Simulation summary

Within DFT-r2SCAN, ScAl2V8(BO3)11 (R32) is found to have a mass per unit volume of 3.93 g/cm³, an energy relative to the most stable decomposition products of 11 meV atom⁻¹ and a cohesive energy of 6.57 eV per atom.
YScSi₂O₄N₂ (P1̄, No. 2) was studied in DFT-r2SCAN, where its mass per unit volume equals 3.77 g/cm³, its energy relative to the most stable decomposition products equals 60 meV atom⁻¹ and its cohesive energy equals 6.66 eV per atom.
Within DFT-r2SCAN, BaCaSiO₃(CN₂) (Cc, No. 9) is found to have a mass per unit volume of 3.43 g/cm³, an energy relative to the most stable decomposition products of 31 meV atom⁻¹ and a cohesive energy of 6.06 eV per atom.
Within DFT-r2SCAN, AlB₂ (aluminum diboride) (Cmcm, No. 63) is found to have a mass per unit volume of 2.82 g/cm³, an energy relative to the most stable decomposition products of 38 meV atom⁻¹, a cohesive energy of 5.35 eV per atom and a DOS(EF) of 0.11 per eV per atom. In experiments on AlB2 (P6/mmm), the density is 3.19 g/cm³ (298 K).
InBi₃ (Pm3̄m, No. 221) was studied in r2SCAN+rVV10, where its mass per unit volume equals 10.27 g/cm³, its energy relative to the most stable decomposition products equals 156 meV atom⁻¹, its cohesive energy equals 2.44 eV per atom and its DOS(EF) equals 0.39 per eV per atom.
Within DFT-r2SCAN, Ba₂Hf₇O₁₆ (R3̄, No. 148) is found to have a mass per unit volume of 9.14 g/cm³, an energy relative to the most stable decomposition products of 46 meV atom⁻¹ and a cohesive energy of 7.46 eV per atom.
Within DFT-r2SCAN, Ti₃O₅ (trititanium pentoxide) (Cmcm, No. 63) is found to have a mass per unit volume of 4.02 g/cm³, an energy relative to the most stable decomposition products of 5 meV atom⁻¹ and a DOS(EF) of 0.33 per eV per atom. As measured, Ti3O5 (monoclinic, C2/m) has a density of 4.24 g/cm³ (theoretical density).
Within DFT-r2SCAN, Nb₃Mo₃AlSi (R3, No. 146) is found to have a mass per unit volume of 8.14 g/cm³, an energy relative to the most stable decomposition products of 57 meV atom⁻¹, a cohesive energy of 5.91 eV per atom and a DOS(EF) of 0.64 per eV per atom.
Within r2SCAN+rVV10, HgSb (Pbca) is found to have a mass per unit volume of 9.14 g/cm³, a cohesive energy of 1.71 eV per atom and a DOS(EF) of 0.051 per eV per atom.
La3Ag3Bi4 (I-43d) was studied in r2SCAN+rVV10, where its mass per unit volume equals 9.44 g/cm³, its energy relative to the most stable decomposition products equals 38 meV atom⁻¹ and its cohesive energy equals 4.00 eV per atom.
Ni₆Pd (R3̄, No. 148) was studied in DFT-r2SCAN, where its mass per unit volume equals 9.69 g/cm³, its energy relative to the most stable decomposition products equals 34 meV atom⁻¹, its cohesive energy equals 4.54 eV per atom and its DOS(EF) equals 1.19 per eV per atom.
Mo3Te2Se4 (C2/c) was studied in r2SCAN+rVV10, where its mass per unit volume equals 7.04 g/cm³, its energy relative to the most stable decomposition products equals 11 meV atom⁻¹ and its cohesive energy equals 4.35 eV per atom.
YZr₂Pt₃Sb₃Te (Cc, No. 9) was studied in DFT-r2SCAN, where its mass per unit volume equals 10.24 g/cm³ and its cohesive energy equals 5.24 eV per atom.
Within DFT-r2SCAN, orthorhombic distrontium germanide is found to have a mass per unit volume of 4.07 g/cm³, an energy relative to the most stable decomposition products of -59 meV atom⁻¹ and a cohesive energy of 3.14 eV per atom.
Within r2SCAN+rVV10, (SF3)(BF4) (P63mc) is found to have a mass per unit volume of 2.11 g/cm³, an energy relative to the most stable decomposition products of 21 meV atom⁻¹ and a cohesive energy of 4.06 eV per atom.
Within r2SCAN+rVV10, SnO₂ (stannic oxide) (P4₂/mcm, No. 132) is found to have a mass per unit volume of 5.20 g/cm³, an energy relative to the most stable decomposition products of 754 meV atom⁻¹ and a cohesive energy of 4.25 eV per atom. In the lab, SnO2 (cassiterite, P42/mnm) shows a density of 6.993 g/cm³. In the lab, SnO2 (tetragonal, P42/mnm) shows a cohesive energy of 4.77 eV per atom (atomization enthalpy at 298 K, thermochemical cycle).